* tetragonal VMoCr2 intermetallic (No. 123): r²SCAN mean V Bader volume 11.1 Å3, mean Mo Bader volume 16.7 Å3, mean Cr Bader volume 12.6 Å3